Computed values

Compound; Space group; System; Theory; Result
epsilon-tantalum(III) nitride; No. 189; Ru-for-Ta substitution (6-fold site), 1 in 18; DFT-r2SCAN; "cell length a 5.228 Å; unit-cell edge length c 2.910 Å; relative change in volume per atom 0.532 %"
Sc2Pt2Ga; Immm; -; DFT-r2SCAN; "cell length a 4.250 Å; lattice parameter b 5.492 Å; unit-cell edge length c 7.779 Å"
TaWSSe3; No. 8; Sb-for-Se substitution (site 1 of 6), 1 in 12; r2SCAN+D3(BJ); "cell length a 27.01 Å; lattice parameter b 3.309 Å; unit-cell edge length c 5.722 Å; average of the 3 shortest interatomic distances from the doping site 2.901 Å; relative change in volume per atom 0.814 %"
Ga3AlB3N7; No. 160; -; DFT-r2SCAN; "cell length a 2.925 Å; unit-cell edge length c 50.42 Å"
CoCu6Al; R-3m; Mn substituting for Co, 1 in 4; DFT-PBEsol; "cell length a 4.034 Å; unit-cell edge length c 19.85 Å; average of the 8 shortest interatomic distances from the doping site 2.498 Å; relative change in volume per atom 0.832 %"
ordered In0.875Al0.125As; No. 160; -; DFT-r2SCAN; "cell length a 4.281 Å; unit-cell edge length c 83.94 Å"
CoPt2Ni2; I4mm; Pb substituting for Pt (next to 4 Co, 4 Ni and 4 Pt), 1 in 10; DFT-r2SCAN; "cell length a 2.704 Å; unit-cell edge length c 17.80 Å; average of the 12 shortest interatomic distances from the doping site 2.765 Å; relative change in volume per atom 2.571 %"
KZn2BO3Br2; No. 155; S-for-O substitution, 1 in 12; DFT-HSE06; "cell length a 5.021 Å; unit-cell edge length c 28.49 Å; mean dopant–nearest-neighbour distance 1.857 Å; relative change in volume per atom 1.014 %"
HSbS2; P-1; -; r2SCAN+D3(BJ); "cell length a 3.898 Å; lattice parameter b 5.934 Å; unit-cell edge length c 7.543 Å"
In4Ga2P5As; No. 8; Ge-for-P substitution (site 2 of 5), 1 in 15; DFT-r2SCAN; "cell length a 13.58 Å; lattice parameter b 4.067 Å; unit-cell edge length c 11.72 Å; average of the 4 shortest interatomic distances from the doping site 2.534 Å; relative change in volume per atom 0.672 %"
palmierite-type Ba3Nb2O8; R-3m; In substituting for Nb, 1 in 4; DFT-r2SCAN; "cell length a 5.998 Å; unit-cell edge length c 21.90 Å; average of the 4 shortest interatomic distances from the doping site 2.035 Å; relative change in volume per atom 0.378 %"
ZrFe3Ge2; No. 194; -; DFT-r2SCAN; "cell length a 4.003 Å; unit-cell edge length c 12.61 Å"